initially bare α-quartz SiO2(0001), closed by siloxane bridges, after adsorbing 2.8 HCl per nm², removal of one surface atom as H2O(g), 1.44 nm² cell by rev-vdW-DF2//r2SCAN+rVV10 (remark: not checked against measurements; a rebuilt layer, which a real surface needn't reach; an upper bound) -> removal energy (at the easiest site found, with any ligands taken from the surface) 1.34 eV
amorphous InGaZnO4 generated with a cooling rate of 3 K/ps, O atom (neighbours Zn at 2.00 Å (which has 4 O), In at 2.02 Å (5 O), In at 2.11 Å (6 O); 2.62 Å from the defect) at an O vacancy holding two H (charge 0; as two H on metals; the missing O was bonded to 2 In and 1 Ga; nearest metals Ga at 1.9 Å, In at 2.0 Å, In at 2.5 Å, Zn at 3.1 Å and Ga at 3.4 Å) by r²SCAN (remark: such values missed their lab check; a learned potential made the glass) -> quadrupole coupling C_Q of ¹⁷O 5.83 MHz, field-gradient asymmetry η 0.53
tetragonal P2Rh3 in P-4m2, tetragonal, at the r2SCAN equilibrium geometry by GGA-PBEsol (remark: the lattice has imaginary phonons at 295 K in one or more functionals) -> ballistic conductance per area (across the (001) plane) 0.552 ×10¹⁵ S/m², ballistic conductance per area (across the (100) plane) 0.492 ×10¹⁵ S/m², ballistic conductance per area (across the (110) plane) 0.470 ×10¹⁵ S/m², ballistic conductance per area (across the (101) plane) 0.483 ×10¹⁵ S/m², ballistic conductance per area (across the (111) plane) 0.474 ×10¹⁵ S/m²
the reaction Al(Me-amd)* → Al* + Me-amd* on Al-terminated θ-CuAl2(001) precovered with 8.2 N per nm², 1.46 nm² cell, Me-amd: N,N'-dimethylacetamidinate by optB88-vdW//rev-vdW-DF2 (remark: the same calculation in rev-vdW-DF2 missed its lab check on clean surfaces' barriers; the saddle has no imaginary mode on a rigid slab; the surface itself rearranges; the search may have missed a lower arrangement of the layer; may include a further rebuilding of the surface; the barrier may be too low, as DFT didn't follow the whole path; DFT didn't follow the whole path; it binds differently on the clean surface) -> energy of the transition state less that on the clean surface, both relative to the gas 0.47 eV
amorphous 1:2:1 indium-gallium-zinc oxide, O atom (bonded to 3 Ga; 2.64 Å from the defect) at interstitial H (charge +1; as a hydroxyl; nearest metals Ga at 2.5 Å, Ga at 2.5 Å, In at 2.6 Å, Ga at 2.9 Å and Ga at 3.3 Å) by LAK on r2SCAN geometries (remark: such values missed their lab check; a learned potential made the glass) -> quadrupole coupling C_Q of ¹⁷O 4.08 MHz
gaseous Cu(NH2)2, name: diamidocopper by ωB97M-V//ωB97X-D3(BJ) (remark: not checked against measurements) -> adiabatic ionization energy (the cation is rearranged) 7.62 eV
surface step RhF6* + H* → RhF5* + HF* on the Al/Rh-terminated (110) face of RhAl by harmonic transition-state theory on RPBE//rev-vdW-DF2 (remark: the surface itself rearranges; only an estimate, as no saddle converged) -> log10 of the backward rate constant in s⁻¹ (300 °C, per site at unit coverages) -10.1
a-Si3N4 slab terminated by NH2 (4.3 nm⁻²) and NH (4.3 nm⁻²), reaction N-H* + Si(nPr)(OMe)3 → N-Si(nPr)(OMe)2* + MeOH (Si(nPr)(OMe)3 = trimethoxy(propyl)silane), 1.16 nm² supercell, gas pressure 10 Pa by transition-state theory on rev-vdW-DF2//r2SCAN+rVV10 (remark: this method missed its lab check on sticking probabilities; its edge-sharing tetrahedra may be unusually reactive; one patch of a glass that a learned potential made; the slab has a lower form) -> log10 of the net rate per site in s⁻¹, ignoring competing reactions (150 °C) -10.6, log10 of the net rate per site in s⁻¹, ignoring competing reactions (250 °C) -9.5, log10 of the net rate per site in s⁻¹, ignoring competing reactions (350 °C) -8.7, log10 of the net rate per site in s⁻¹, ignoring competing reactions (450 °C) -8.1
(10-10)-oriented AlN whose outermost Al atoms each carry one NH2 and whose outermost N atoms each carry one H, N atom (in C6H18HfN3; bonded to 2 C and Hf; one of 3 alike) of the adsorbed product of the step N-H* + Hf(NMe2)4 → N-Hf(NMe2)3* + HNMe2, areal coverage of 1.08 per square nanometer by r2SCAN+rVV10 (remark: the product may have lower forms) -> shortest bond length N-C 1.45 Å, longest bond length N-C 1.46 Å, bond length N-Hf 2.12 Å, height above the adsorbate-free surface's top heavy atom 2.0 Å
Ni adatom on free-standing monolayer GaS by dielectric-dependent range-separated hybrid r2SCAN (remark: the defect holds the carrier little better than the perfect sheet does; such values missed their lab check) -> transition level above valence band (+2/+1) -0.10 eV, transition level below conduction band (+2/+1) 4.39 eV, transition level relative to the vacuum level (+2/+1) -7.43 eV
addition MoO2F2(g) + N2H4(g) → MoO(NH2NH)(OH)F2(g) by ωB97X-D3(BJ) -> H-N distance (broken bond, in the product) 3.32 Å, H-N Mayer bond order (broken bond, in the product) 0.00, Mo-N distance (new bond in the product) 1.97 Å, Mo-N Mayer bond order (new bond in the product) 1.54, H-O distance (new bond in the product) 0.97 Å, H-O Mayer bond order (new bond in the product) 0.94
cubic Mo in Im-3m, cubic, substitutional Hf (Mo site) at the 1/2⟨111⟩ dislocation of edge character, b = 1/2⟨111⟩, ξ ∥ ⟨112⟩, (110) glide plane, defect repeated periodically every 7.7 Å along the line by GGA-PBEsol (remark: the same calculation in r2SCAN missed its lab check in other metals) -> binding energy to the dislocation (positive if they attract) 0.78 eV
monoclinic (P21/c) Hf0.5Zr0.5O2 with Nd on 12.5% of the cation sites and compensating vacancies on 3.12% of the O sites, stress-free, one quasi-random Hf14Zr14Nd4O62 cell by r²SCAN (remark: not checked against measurements) -> shortest edge of the pseudocubic cell 5.198 Å, middle edge of the pseudocubic cell 5.250 Å, longest edge of the pseudocubic cell 5.354 Å
cubic Cu in Fm-3m, cubic, step edge parallel to [1-10] between (110) terraces, no reconstruction, monolayer-high, from the (9 9 -1) vicinal surface with 16.1 Å wide terraces by r2SCAN+rVV10 on rescaled PBEsol geometries (remark: rough, as it depends on the slab's thickness; such dipoles came out smaller than the few measured ones) -> step dipole moment per period (positive if it lowers the work function) -0.041 D
dissociation of adsorbed BHOC(CF3)(CHC(CF3)(O)) into adsorbed BOC(CF3)(CHC(CF3)(O)) and an adsorbed H atom on the (211) surface of Rh by RPBE//rev-vdW-DF2 -> activation barrier from the adsorbed reactant 0.08 eV
diamond cubic Si in Fd-3m, cubic, nitrogen at an interstitial site next to substitutional bismuth, charge +1, Cs symmetry, local vibrational mode: the highest of 3 by PBEsol at r2SCAN's lattice -> harmonic wavenumber (64-site cell, one k-point) 942 cm-1
orthorhombic RhSi in Pnma, orthorhombic, migration of the oxygen interstitial by r²SCAN (remark: not checked against measurements) -> migration barrier for diffusion along [010] (without zero-point energy) 0.12 eV, migration barrier for diffusion along [010] (with zero-point energy) 0.09 eV
hydroxylated m-ZrO2(-111), bridging OH coverage 4.5 nm⁻², tricarbonyl(trimethylenemethane)ruthenium adsorbed on a full inhibitor layer of butanal (bound by butanal + H* → C4H9O*; 3.0 per nm²), less one molecule per cell,, supercell area of 1.33 nm² by transition-state theory on HSE06-D3(BJ)//r2SCAN+rVV10 (remark: not checked against measurements; with estimated vibrations) -> Arrhenius activation energy of molecular desorption (250 °C) 0.99 eV, log10 of the rate constant of molecular desorption in s⁻¹ (150 °C) 6.5, log10 of the rate constant of molecular desorption in s⁻¹ (250 °C) 8.7, log10 of the rate constant of molecular desorption in s⁻¹ (350 °C) 10.3
H abstraction from H2O* by Me-amd* yielding OH* and HMe-amd* on the (10-11) surface of ruthenium, HMe-amd: N,N'-dimethylacetamidine, Me-amd: N,N'-dimethylacetamidinate by rev-vdW-DF2 (remark: this method missed its lab check) -> activation barrier from the separately adsorbed reactants 0.48 eV
Hf0.5Zr0.5O2:Y (Pca2₁, 6.25% cation-site substitution, 1.56% of O sites vacant for charge balance), all stresses relaxed to zero, one SQS model Hf15Zr15Y2O63, homogeneous (not domain-wall) switching with polar and spacer layers swapped by r2SCAN+rVV10 (remark: not checked against measurements) -> switching barrier 48.5 meV per formula unit, energy of the reversed state relative to the start, with the dopants left in place 16.9 meV per formula unit, spontaneous polarization (half the charge switched along c) 48.5 μC/cm²
the reaction cyclo[CH(SiCl)CHCHCHCH]* → cyclo[CH(Si)CHCHCHCH]* + Cl* on Ni/Si-terminated NiSi(010) (axes b < a < c) by optB88-vdW//rev-vdW-DF2 (remark: the same calculation in rev-vdW-DF2 missed its lab check; the top lies below the separated reactants or products) -> activation barrier from the adsorbed reactant 0.47 eV
F on O's site in amorphous In-Zn oxide (In:Zn = 2:1), at an O site originally bonded to Zn at 1.96 Å, Zn at 2.04 Å, In at 2.13 Å, In at 2.20 Å by HSE06 (relaxed in HSE06) (remark: a learned potential made the glass; not checked against measurements; one site in one model) -> reaction energy of filling the O vacancy (negative if favourable) (from ½F2, charge 0 when empty and +1 when filled, Fermi level at the conduction band minimum) -4.51 eV
a-HfO2 slab with 6.7 surface OH per nm², HfCl4 adsorbed on a full inhibitor layer of acetylacetone (enol) (bound by Hacac + OH* → C5H7O2* + H2O; 3.3 per nm²), 1.19 nm² supercell, gas pressure 10 Pa by transition-state theory on ωB97M-V//r2SCAN+rVV10 (remark: not checked against measurements; one patch of a glass that a learned potential made; the adsorbed precursor has a lower state, perhaps behind a barrier; with estimated vibrations) -> log10 of the equilibrium fractional coverage by the intact molecule, ignoring reactions (250 °C) -8.3
dissociative (e,2e) reaction of gas-phase CF3CHFCF3 leading to atomic F and rearranged CF3CHCF3⁺, parent molecule: 1,1,1,2,3,3,3-heptafluoropropane by B2GP-PLYP-D3(BJ)//ωB97X-D3(BJ) (remark: this method's mean absolute error is over its lab check's limit) -> thermochemical threshold energy at 0 K 13.92 eV
inward diffusion of H at the Al-terminated γ-TiAl(110) surface, indices of the four-atom cell, 1.5 H atoms/nm², from its most stable site on the surface to that up to 2.15 Å deep, no tunneling by rev-vdW-DF2 + harmonic transition-state theory (remark: not checked against measurements) -> log10 of the rate constant in s⁻¹ (200 °C) 2.7, log10 of the rate constant in s⁻¹ (300 °C) 4.5, log10 of the rate constant in s⁻¹ (400 °C) 5.8
Hf0.5Zr0.5O2:Bi (Pca2₁, 18.8% cation-site substitution, 4.69% of O sites vacant for charge balance), 0 GPa, one Hf13Zr13Bi6O61 quasirandom supercell, spatially uniform +P to −P switching, cross-plane oxygen motion through Pbcm by r2SCAN+rVV10 (remark: this method missed its lab check; real films switch at far lower fields) -> intrinsic coercive field from the path's steepest slope (forward) 16.8 MV/cm, intrinsic coercive field from the path's steepest slope (backward) 14.3 MV/cm
S-segregated Mo(110)/3C-SiC(111) coincidence interface, Si-terminated, one solute per 0.84 nm² of interface, lattice-matched at 6:5 surface cells with a 19.5° twist, mismatch strain of 2.3% and 0.2% taken up by SiC by r²SCAN (remark: not checked against measurements; an idealized interface, with no sites tried inside the SiC) -> segregation energy from a substitutional site in bulk Mo (negative if bound) (most stable site) -2.02 eV
orthorhombic Ni2Si(101) slab in Pnma, orthorhombic, outer planes as cut: Si/Si/Ni/Ni at depths of 0.0/0.8/1.1/1.4 Å, axes: 5.0 × 3.7 × 7.0 Å by r2SCAN+rVV10//rev-vdW-DF2 (remark: not checked against measurements) -> work function 4.78 eV [experiment: Ni2Si (Pnma): work function = 4.94 eV]
gaseous MoFCl⁺, quartet, cation of: chlorofluoromolybdenum by ωB97X-D3(BJ) -> harmonic wavenumber (mode 1 of 3 in ascending order) 126 cm-1, harmonic wavenumber (mode 2 of 3 in ascending order) 496 cm-1, harmonic wavenumber (mode 3 of 3 in ascending order) 776 cm-1
S⁻ production by DEA to gas-phase MoSCl with MoCl as the neutral fragment by PBE0-D3(BJ)//ωB97X-D3(BJ) (remark: not checked against measurements) -> thermochemical threshold energy at 0 K 2.24 eV
NH-functionalized TiN(111) with all sites of the next N plane taken by NH, reaction N-H* + RuO4 → N-RuO3(OH)*, 0.93 nm² supercell, gas pressure 10 Pa by transition-state theory on r2SCAN+rVV10 (remark: this method missed its lab check on sticking probabilities; a structure isn't fully relaxed; other bonds change too) -> log10 of the reverse rate constant in s⁻¹ (250 °C) 3.7
wurtzite ZnO in P63mc, Cu on Zn's site next to F on O's site, charge +1, spin 1/2, about Cs symmetry, nucleus: Zn with 4 O at 1.96 to 2.01 Å, 3.15 Å from the atom with the most spin, mean of 2 alike by r2SCAN on HSE06 geometries (remark: the isotropic part lacks core polarization) -> isotropic ⁶⁷Zn hyperfine coupling a -0.82 MHz, axial ⁶⁷Zn hyperfine coupling b (A∥ = a + 2b) 1.09 MHz